## tetragonal YRhAl5 (P4/mmm, No. 123), aluminum-site cadmium (12-fold site), doped with 5% cadmium
r2SCAN results
electronic density of states near the Fermi level (within about 0.4 eV): 0.251 states/eV per atom

## monoclinic Y6AsBi5 (C2/m, No. 12)
PBEsol results
heat of formation: -1.06 eV/atom

## (10-10) hexagonal ZrNi2Sn surface (P63/mmc, No. 194), d_slab = 7.3 Å
r2SCAN results
E_vac − E_F: 3.87 eV

## alpha-diplatinum silicide
LDA results
electronic density of states near the Fermi level (within about 0.4 eV): 0.257 states/eV per atom

## trigonal Ag2CrO2 (P-3m1, No. 164)
PBEsol results
mean atomic volume: 12.7 Å³/atom

## GeSbTe3, Se substituting for Sb in a sheet, 1 in 8
v2-sregTM results
electronic density of states near the Fermi level (within about 0.4 eV): 0.451 states/eV per atom

## Zr2TaSe6 (R-3)
r²SCAN+rVV10 results
remark: doubtful: it includes the strain energy of another functional's geometry
heat of formation: -1.32 eV/atom

## monoclinic Ge7Si7C2 (Cm, No. 8), neutral silicon self-interstitial, 32-atom supercell
HSE06 results
theoretical ε(lowest unoccupied) − ε(highest occupied): 0.075 eV

## monoclinic Ag5SnSe6 (C2/m, No. 12)
LDA results
remark: doubtful: it includes the strain energy of another functional's geometry
heat of formation: -0.09 eV/atom

## orthorhombic RhPt2B (Pmmn, No. 59), neutral platinum-on-rhodium antisite defect, relative to the pure elements, supercell of 32 atoms
HSE06 results
remark: doubtful: it includes the strain energy of another functional's geometry
formation enthalpy: 0.02 eV

## tetragonal yttrium dicarbide, yttrium-site lutetium, 1 in every 8 substituted
LDA results
remark: doubtful: it includes the strain energy of another functional's geometry
substitutional energy: 0.18 eV

## monoclinic YSc4AlN6 (Cm, No. 8), neutral nitrogen vacancy (next to 2 Al and 4 Sc), relative to the pure elements, supercell of 24 atoms
PBEsol results
formation enthalpy: 3.23 eV

## orthorhombic ZrFeOs2B2 (Cmmm, No. 65)
MACE-MPA-0 (machine-learned potential) results
bulk modulus B_0: 230 GPa

## (110) tetragonal TaNiAl2 surface (P4/mmm, No. 123), d_slab = 4.0 Å
HSE06 results
remark: doubtful: it includes the strain energy of another functional's geometry
surface energy per unit area: 1.96 J/m²

## Ag2Ga2S3Te (C2), Sn substituting for Ga, 1 in 8
r2SCAN results
cell parameter a: 12.38 angstrom
unit-cell edge length b: 5.839 angstrom
unit cell dimension c: 6.021 angstrom
average nearest-neighbor distance at the 4-coordinate dopant site: 2.653 angstrom
change in cell volume per atom: 2.384 %

## (010) orthorhombic Nb2WRuO8 surface (Cmmm, No. 65), d_slab = 3.4 Å
r²SCAN+rVV10 results
surface energy per unit area: 1.39 J/m²

## trigonal PtSeTe (P3m1, No. 156), neutral platinum vacancy (site 3 of 5), 45-atom supercell
r2SCAN results
electronic density of states near the Fermi level (within about 0.4 eV): 0.352 states/eV per atom

## triclinic Ga8N3P3Sb2 (P1, No. 1), nitrogen-site oxygen (site 3 of 3), 1 in every 6 substituted
PBEsol results
electronic density of states near the Fermi level (within about 0.4 eV): 0.146 states/eV per atom

## La4Ga2Al (R-3m), Sn substituting for Ga, 1 in 8
PBEsol results
electronic density of states near the Fermi level (within about 0.4 eV): 0.907 states/eV per atom

## orthorhombic Pt3Ni2Al (Cmmm, No. 65)
r2SCAN results
remark: doubtful; without LO-TO splitting
highest Γ-point phonon frequency: 333 cm-1

## monoclinic magnesium metavanadate (MgV2O6) (C2/m, No. 12), oxygen-site bromine (2-fold site), 1 in every 36 substituted
HSE06 results
remark: doubtful: this method may have relaxed the cell to another structure than the given one
theoretical largest E_g near the Fermi energy: 2.581 eV
theoretical ε(lowest unoccupied) − ε(highest occupied): 2.581 eV

## stillwellite-type LaBSiO5 (P31, No. 144), neutral copper interstitial, 24-atom supercell
r2SCAN results
net spin magnetization integrated over the cell: 1 μ_B

## monoclinic Cu4SnGeTe6 (Cm, No. 8)
PET-MAD-S 1.6 (machine-learned potential) results
v_t (polycrystal): 1.859 km s⁻¹
Debye temperature from elastic constants: 204.7 K

## 15R-silicon carbide, silicon-site lithium (site 3 of 5), 1 in every 35 substituted
MS1 results
remark: doubtful: it includes the strain energy of another functional's geometry
substitutional energy: 5.13 eV